Within harmonic transition-state theory on rev-vdW-DF2, the reaction Al(N(CH3)2)(acac)* → Al(acac)* + N(CH3)2* on Al-terminated Ni2Al3(10-11) (acac: acetylacetonate) (remark: this method missed its lab check on barriers) is found to have a log10 of the forward rate constant in s⁻¹ (200 °C) of 6.8, a log10 of the forward rate constant in s⁻¹ (300 °C) of 8.0, a log10 of the forward rate constant in s⁻¹ (400 °C) of 8.9 and a log10 of the backward rate constant in s⁻¹ (300 °C, per site at unit coverages) of 7.8.
the conversion of adsorbed Ir(cod) into adsorbed Ir(cyclo[CCH2CH2CHCHCH2CH2CH]) and adsorbed H on Ir(100) (cod: 1,5-cyclooctadiene) was studied in harmonic transition-state theory on rev-vdW-DF2 (remark: this method missed its lab check on barriers), where its log10 of the forward rate constant in s⁻¹ (200 °C) equals 8.3, its log10 of the forward rate constant in s⁻¹ (300 °C) equals 9.1, its log10 of the forward rate constant in s⁻¹ (400 °C) equals 9.6 and its log10 of the backward rate constant in s⁻¹ (300 °C, per site at unit coverages) equals 6.1.
the reaction CH3CHCH2* → CH2CHCH2* + H* on Ni-terminated δ-Ni2Si(100) (axes b < a < c) precovered with 13.4 Si per nm² (1.05 nm² cell) was studied in harmonic transition-state theory on RPBE//rev-vdW-DF2 (remark: the surface itself rearranges; the barrier may be too high, as the path starts above the reactants' lowest state), where its log10 of the forward rate constant in s⁻¹ (200 °C) equals 0.3, its log10 of the forward rate constant in s⁻¹ (300 °C) equals 2.7, its log10 of the forward rate constant in s⁻¹ (400 °C) equals 4.3 and its log10 of the backward rate constant in s⁻¹ (300 °C, per site at unit coverages) equals 2.8.
Within harmonic transition-state theory on r²SCAN+rVV10//rev-vdW-DF2, scission of surface-bound RuO(CH2CHCHCH2) into surface-bound RuO and CH2CHCHCH2 on Ru(10-15) (remark: the same calculation in rev-vdW-DF2 missed its lab check on barriers; a bond is so stretched that an adsorbate may be little more than its pieces) is found to have a log10 of the forward rate constant in s⁻¹ (200 °C) of 9.2 and a log10 of the forward rate constant in s⁻¹ (300 °C) of 9.8.
the SiH2Cl–H bond-breaking step SiH3Cl* → SiH2Cl* + H* on Si-terminated t-MoSi2(112) with 2.4 (CH3)3CN nm⁻² preadsorbed (1.65 nm² cell) was studied in harmonic transition-state theory on rev-vdW-DF2 (remark: this method missed its lab check on clean surfaces' barriers), where its log10 of the forward rate constant in s⁻¹ (200 °C) equals 5.0, its log10 of the forward rate constant in s⁻¹ (300 °C) equals 6.0, its log10 of the forward rate constant in s⁻¹ (400 °C) equals 6.7, its log10 of the backward rate constant in s⁻¹ (300 °C, per site at unit coverages) equals 0.2 and its log10 of the reaction probability per collision from the gas (300 °C, if the layer doesn't block it) equals -6.4.
N(CH3)2 elimination from surface-bound Mo(N(CH3)2)4, giving adsorbed Mo(N(CH3)2)3 and adsorbed N(CH3)2, on Mo(110) with 11.4 Si atoms/nm² preadsorbed (1.75 nm² cell) was studied in harmonic transition-state theory on r²SCAN+rVV10//rev-vdW-DF2 (remark: the same calculation in rev-vdW-DF2 missed its lab check on clean surfaces' barriers; includes a transfer of charge that depends on the cell, and is probably overstated; the surface itself rearranges; DFT didn't follow the whole path; may be too fast, as any rise to the separated fragments isn't counted), where its log10 of the forward rate constant in s⁻¹ (200 °C) equals 8.3, its log10 of the forward rate constant in s⁻¹ (300 °C) equals 8.7 and its log10 of the forward rate constant in s⁻¹ (400 °C) equals 9.0.
Within harmonic transition-state theory on rev-vdW-DF2, the elementary step Si2Cl6* → SiCl2SiCl3* + Cl* on CoSi2(111) (Si termination) with CO pre-adsorbed at 3.6 per nm² (1.12 nm² cell) (remark: this method missed its lab check on clean surfaces' barriers; may be too fast, as any rise to the separated fragments isn't counted) is found to have a log10 of the forward rate constant in s⁻¹ (200 °C) of -0.6, a log10 of the forward rate constant in s⁻¹ (300 °C) of 1.7, a log10 of the forward rate constant in s⁻¹ (400 °C) of 3.3 and a log10 of the reaction probability per collision from the gas (300 °C, if the layer doesn't block it) of -10.3.
the reaction Al(C2H5)3* → Al(C2H5)2* + C2H5* on the Al/Co termination of CoAl(110) precovered by Cl at 4.4 per nm² (0.91 nm² cell) was studied in harmonic transition-state theory on rev-vdW-DF2 (remark: this method missed its lab check on clean surfaces' barriers; the layer rearranges into a higher form than its reference, and a lower one may exist; an adsorbed state may be short-lived; it may split as it lands; the saddle has no imaginary mode on a rigid slab; may be too fast, as any rise to the separated fragments isn't counted), where its log10 of the forward rate constant in s⁻¹ (200 °C) equals 10.2, its log10 of the forward rate constant in s⁻¹ (300 °C) equals 10.5 and its log10 of the forward rate constant in s⁻¹ (400 °C) equals 10.8.